According to r2SCAN+rVV10, the reaction [C2F3O2]* + MoO2Cl2 → Cl* + [C2F3O2]MoO2Cl at a full inhibitor layer of CF3COOH (bound by CF3COOH + NH2* → C2O2F3* + NH3; 3.4 per nm²), less one molecule per cell, on amorphous Si3N4 with 4.3 NH2 and 4.3 NH per nm² (1.16 nm² cell) (remark: one patch of a glass that a learned potential made; the slab has a lower form) has a TS bond length of the reacting Mo–O pair of 2.38 angstrom, a TS bond length of the reacting Cl–Si pair of 2.43 angstrom, a TS bond length of the reacting Mo–Cl pair of 2.57 angstrom and a TS bond length of the reacting O–Si pair of 1.97 angstrom.
At the BEEF-vdW on rescaled rev-vdW-DF2 geometries level, one rhodium atom incorporated on the silicon sublattice in the outermost plane of the silicon-terminated (111) face of CoSi₂ (off-site relaxation of Rh) (remark: the same calculation in rev-vdW-DF2 missed its lab check on pure metals; the thin clean slab is slightly more stable with its upper planes slid) shows an E_sub (Rh replacing Si, solid Rh and Si as references) of -0.11 eV and a segregation energy relative to the equivalent site 6.1 Å below the surface (negative if this site is favored) of -0.40 eV.
According to B2GP-PLYP-D3(BJ)//ωB97X-D3(BJ), gaseous CF3CH2CHF2 (name: 1,1,1,3,3-pentafluoropropane) (remark: not checked against measurements; the ion is at best metastable) has an adiabatic electron affinity (AEA) for forming the rearranged anion of -0.38 eV and a vertical detachment energy (VDE) of the structurally rearranged anion of 2.01 eV.
According to r2SCAN+rVV10 with HSE06 band edges, Fe on Al's site in In3AlAs4 (P-43m) (an ordered alloy) (remark: such peaks were too low in GaN; this method missed its lab check on levels) has an emission peak energy for radiative hole capture in charge state -1 of 0.77 eV.
According to HSE06 on r2SCAN geometries, an O atom (bonded to 3 In and 1 Ga at 1.88 to 2.32 Å) in amorphous multicomponent oxide with In, Ga and Zn cations in a mole ratio of 2:2:1 (defect-free quenched configuration #4) (remark: such values missed their lab check; a learned potential made the glass; the sign means little, as η is near 1) has an electric quadrupole coupling constant C_Q of the O-17 nucleus of 3.52 MHz.
According to PBEsol, the tungsten impurity atom on the (100) facet of cubic copper (Fm3̄m, #225) (surface: vicinal (9 1̄ 1) (no reconstruction), step-edge direction: [011], terrace width: 11.4 Å, coverage: 1 W per 7.6 Å of step, reference: W substituted for top-layer Cu at mid-terrace) (remark: not checked against measurements) has a substitutional site energy at a step-edge Cu position of 0.33 eV, a site energy of the solute embedded in the lower terrace in place of a top-layer copper atom at the step foot of -0.74 eV, an energy of the adatom site at the step, with the extra Cu atom at its bulk chemical potential of 1.09 eV and a relative energy of the adatom-on-terrace configuration (additional Cu atom taken at the bulk energy per atom) of 1.97 eV.
At the ωB97M-V//ωB97X-D3(BJ) level, the breakup of the free negative ion HfH₂Cl₂⁻ into HfHCl₂⁻ and H fragments (remark: not checked against measurements) shows a dissociation energy D_0 of 3.17 eV.
According to rev-vdW-DF2, indiffusion of atomic phosphorus at the aluminum/iridium-terminated IrAl(110) surface (2.0 P atoms/nm², from its most stable site on the surface to that 2.15 to 4.3 Å deep) (remark: not checked against measurements; a whole plane shifted sideways, so it may depend on the slab's size; a lower route may have been missed; rough, as the saddle is mainly a motion of other atoms; the saddle leads to a state with a displaced host atom) has a frequency prefactor evaluated at 300 °C of 1.5e+12 s⁻¹.
At the rev-vdW-DF2 level, RuO₄ on the CH₃-modified RuAl(100) slab (aluminum termination, initial CH₃ surface density 2.8 per nm²) (surface cell area 1.07 nm²) (remark: the surface itself rearranges) shows a net atoms-in-molecules (AIM) charge of the adsorbate of -5.30 e, an adsorption-induced work function shift Δφ of 0.16 eV and a top harmonic vibrational frequency of the adsorbed species of 561 cm^-1.
According to harmonic transition-state theory on rev-vdW-DF2, the reaction Ir(EtCp)(cod)* → Ir(cyclo[C(CHCH3)CHCHCHCH])(cod)* + H* on Ir(111) precovered with 3.7 NH per nm² (1.61 nm² cell, cod: 1,5-cyclooctadiene) (remark: this method missed its lab check on clean surfaces' barriers; the search may have missed a lower arrangement of the layer; may be too fast, as any rise to the separated fragments isn't counted) has a lg(k_fwd/s⁻¹) at 200 °C of 4.1, a lg(k_fwd/s⁻¹) at 300 °C of 5.7 and a lg(k_fwd/s⁻¹) at 400 °C of 6.8.
According to RPBE//r2SCAN+rVV10, the removal of one surface atom as MoOCl4(g) on slab of Mo(110) with preadsorbed O (0.50 ML, 2×1 pattern, threefold hollow positions) and 14.3 Cl atoms subsequently adsorbed per nm² (1.12 nm² surface cell) (remark: not checked against measurements; a rebuilt layer, which a real surface needn't reach; an upper bound) has a ΔE_removal at the most favorable site found, with any ligands drawn from the surface of 0.85 eV.
At the ωB97M-V//ωB97X-D3(BJ) level, the gas-phase EI fragmentation WSF₂ + e⁻ → [WSF]⁺ + F + 2e⁻ (remark: not checked against measurements) shows a thermochemical reaction threshold ΔE(0 K) of 14.60 eV.
According to PBEsol, randomly located nitrogen vacancy defects (V_N) in cubic tantalum nitride (Fm3̄m, #225) (5.8 defects per 100 lattice sites, i.e. 12% of the N sublattice) (remark: the perfect host distorts too) has a mass per unit volume of 15.5 g/cm3 and a (V − V_perfect)/V_perfect at equal number of lattice sites (uncertainty ≥ 0.5 pp) of -1.4 %.
At the r²SCAN level, an O atom (neighbours Zn at 1.91 Å (which has 3 O), Zn at 1.99 Å (4 O), Zn at 2.14 Å (4 O), In at 2.32 Å (6 O); 2.78 Å from the defect) at an O vacancy (charge +1; the missing O was bonded to 1 In and 2 Zn; nearest metals Zn at 1.9 Å, Zn at 1.9 Å, In at 2.3 Å, Zn at 2.8 Å and Zn at 3.1 Å) in amorphous multicomponent oxide with In, Ga and Zn cations in a mole ratio of 5:1:6 (remark: not checked against measurements; a learned potential made the glass; it may ionize in a larger cell; this form is never the stable one in HSE06) shows an A_iso(¹⁷O) of -41.7 MHz, a smallest-magnitude principal value of the ¹⁷O hyperfine tensor of -32.7 MHz, an intermediate-magnitude principal value of the ¹⁷O hyperfine tensor of -32.8 MHz and a principal ¹⁷O HFCC (largest in magnitude) of -59.4 MHz.
At the RPBE-D3//r2SCAN+rVV10 level, MoO₂Cl₂/hydroxylated m-HfO₂(001), bridging OH density 7.6 nm⁻² (molecularly adsorbed at 0.95 per nm²) (remark: not checked against measurements) shows an E_slab+ads − E_slab − E_ads,free of -1.43 eV.
At the HSE06 ΔSCF on r2SCAN+rVV10 geometries level, a surface F atom (bonded to 2 Al; 0.1 Å above the adsorbate-free surface's top heavy atom) beside intact adsorbed TaCl5 on amorphous Al2O3 with 7.2 F per nm² (coverage 0.90 per nm²) (remark: its lab check passed, but had no case like this; one small patch, and a learned potential made the glass; the surface is metastable, as it has a lower form; a bond of the surface opens) shows a F 1s binding energy (referenced to the vacuum level of the adsorbate-free surface, calibrated to one measured line) of 692.84 eV.
According to HSE06 ΔSCF on r2SCAN+rVV10 geometries, a Cl atom (bonded to Si of the surface; 1.6 Å above the adsorbate-free surface's top heavy atom) of reacted InCl3 (split into In (on Si) and 3 × Cl (on Si)) on clean Si(100)-p(2×2) surface with asymmetric dimers (surface concentration Γ = 0.85 nm⁻²) (remark: not checked against measurements; other products may be lower) has a Cl 2p3/2 binding energy shift relative to Cl bonded to In in gas-phase InCl₃ of -2.26 eV.
At the r²SCAN level, an O atom (of a hydroxyl; neighbours Ga at 1.95 Å (which has 4 O), Zn at 1.96 Å (4 O), In at 2.43 Å (5 O); H at 1.082 Å; 1.08 Å from the defect) at interstitial H (charge -1; as a hydroxyl; nearest metals Zn at 2.4 Å, Ga at 2.5 Å, In at 2.6 Å, In at 2.7 Å and In at 2.8 Å) in amorphous multicomponent oxide with In, Ga and Zn cations in a mole ratio of 5:1:3 (remark: not checked against measurements; a learned potential made the glass; metals trap two of the electrons, and in HSE06 such forms are almost never as stable as charge +1; without the cell's charged background, about 0.2 eV higher per unit of positive charge; with the core hole its sign may differ) shows an O 1s binding energy shift in the initial-state approximation, relative to the O mean in the pristine film of 0.80 eV and an initial-state O 1s core-level shift (CLS) from the same atom's binding energy in the pristine structure of 1.44 eV.
At the B3LYP-D4/C-PCM level, the second transition state in the aqueous cleavage of the Si-O bond of SiF3-OSiF3 (a cluster model of SiO2) by acid hydrolysis with H3O⁺ (3 further explicit waters, etchant at 1 mol/L, associative path; at this point: H transfer) shows a r(Si–O_leaving) of 1.647 angstrom and an imaginary frequency (absolute value) of 512 cm^-1.
At the HSE06 level, an O vacancy near the interface of amorphous HfO2 on amorphous InGaZnO4 (0.7 Å into the amorphous HfO2 from interface 2, total charge 0, reaction: the O vacancy + H2 → 2 H on its cations) (remark: one path at one site in one model; not checked against measurements) shows a back-reaction barrier, E_b,rev of 1.23 eV.
At the HSE06+rVV10 on r2SCAN+rVV10 geometries level, one Pt adatom on unsupported graphene with one missing C atom, under 4% biaxial tension (remark: not checked against measurements; leaving the opening costs more) shows a penetration barrier through the sheet from the landing site of 1.54 eV.
At the B2GP-PLYP-D3(BJ)//ωB97X-D3(BJ) level, the gas-phase dissociation As(OH)2 → As(OH) + OH (remark: not checked against measurements) shows a ΔE_diss(0 K) of 3.50 eV.
At the rev-vdW-DF2 level, the band of the antisymmetric deformation of NH3 bonded to Ga (mixed with the scissor of NH2 bonded to Ga; 6 modes per cell) on (0001) surface of GaN with three quarters of the outermost gallium atoms bonded to NH₂ and the remainder to NH₃ (cell area 1.0 nm²) (remark: the slab has an unscreened polarization field) shows a harmonic vibrational frequency (intensity-weighted average) of 1623 cm^-1.
According to r2SCAN-D4/SMD//B3LYP-D4 with no outer waters, the solution equilibrium Cl^- + [Ce(H₂O)₈]^3+ <=> [CeCl(H₂O)₇]^2+ + H₂O with water as the solvent (remark: the same calculation in ωB97M-V/SMD missed its lab check; the method's mean absolute error on like measurements is 8.8 log units; Ce's f orbital was held fixed, which can move it by several kJ/mol) has a decadic logarithm of the complexation constant at 25 °C of 6.7.
According to r²SCAN, a Zn atom (bonded to 5 O; 3.73 Å from the defect) at an O vacancy (charge +2; the missing O was bonded to 3 In and 1 Zn; nearest metals Zn at 2.1 Å, In at 2.4 Å, In at 2.6 Å, In at 2.7 Å and Zn at 2.8 Å) in amorphous In-Zn oxide (In:Zn = 1:1) (remark: not checked against measurements; a learned potential made the glass; without the cell's charged background, about 0.2 eV higher per unit of positive charge; with the core hole its sign may differ) has a Zn 1s binding energy shift in the initial-state approximation, relative to the Zn mean in the pristine film of 0.25 eV and an initial-state Zn 1s core-level shift (CLS) from the same atom's binding energy in the pristine structure of 0.22 eV.
At the r²SCAN level, ZnO (P63mc) with Al on 6.25% of the Zn sites (2.6×10²¹ cm⁻³) (periodic array of neutral dopants, at the undoped r2SCAN lattice, no spin-orbit coupling) (remark: the same calculation in HSE06 missed its lab check) shows an ε_F − ε_v of 2.888 eV, an upward shift of the absorption onset energy of 1.886 eV, a m*_opt (electrons) of 0.592 m0 and a bare plasma energy of 2.48 eV.
At the r2SCAN+rVV10 level, WF₆ on H-covered Co(0001) (θ_H = 1 ML, fcc hollows) (molecularly adsorbed at 1.19 per nm²) shows a net QTAIM charge of the adsorbate of -0.18 e, a ΔWF on adsorption of 0.56 eV and an absolute net spin population of the adsorbate from Hirshfeld analysis of 0.06 μ_B.
At the one-shot HSE06 on r2SCAN+rVV10 orbitals and geometries level, an unsupported (001) thin film of β-phase (C2/m) Ga₂O₃ with a thickness of 6 cation layers (1 NH₃ adsorbed per side per 37 Å², (2×1) surface unit cell, indices of the 12.2 × 3.0 × 5.8 Å bulk cell) (remark: not checked against measurements) shows a surface energy (mean of both faces, relative to the crystal and free NH3 at 0 K) of 0.68 J/m2, an energy relative to the bulk β (C2/m) phase and free NH3 at 0 K of 131.8 meV per cation and a binding energy per adsorbed NH₃ relative to the pristine film (negative for favorable binding) of -1.782 eV.
According to transition-state theory on ωB97M-V//r2SCAN+rVV10, the reaction PH3 → PH2* + H* (opening one of the surface's Si-O bonds) on dried amorphous SiO₂ surface exposing strained Si sites (free OH density 1.4 nm⁻²) (cell footprint 1.45 nm², gas pressure set to 10 Pa) (remark: r2SCAN+rVV10 missed its lab check on sticking probabilities; one patch of a glass that a learned potential made; the slab has a lower form; with estimated vibrations) has a log10 of the forward rate constant from the adsorbed state (s⁻¹) at 250 °C of 1.4.
According to PBEsol, hexagonal Sr-Pt-Al compound SrPt₃Al₂ (P6/mmm, #191) (remark: not checked against measurements; the lattice has imaginary phonons at 295 K in one or more functionals) has a ρ₀λ product along a (constant mean free path approximation) of 34.9 ×10⁻¹⁶ Ω m², a (ρ₀λ)_c, constant mean free path of 7.37 ×10⁻¹⁶ Ω m² and a direction-averaged ρ₀λ product (constant mean free path approximation) of 15.5 ×10⁻¹⁶ Ω m².
According to r2SCAN+rVV10, acetic acid adsorbed on 4H-SiC(0001), with one OH on each top Si atom (molecularly adsorbed at 1.02 per nm²) (remark: not checked against measurements; an idealized termination) has an E_slab+ads − E_slab − E_ads,free of -0.65 eV.
According to scalar-relativistic LDA, a system of two uncharged Ge atoms in free space (lowest state found, impact parameter b = 0, vs. E_cm) (remark: not checked against measurements) has an internuclear separation at closest approach for E = 1 eV of 1.665 angstrom, an internuclear separation at closest approach for E = 3 eV of 1.593 angstrom, an internuclear separation at closest approach for E = 10 eV of 1.443 angstrom, an internuclear separation at closest approach for E = 30 eV of 1.243 angstrom, an internuclear separation at closest approach for E = 100 eV of 1.000 angstrom and an internuclear separation at closest approach for E = 300 eV of 0.796 angstrom.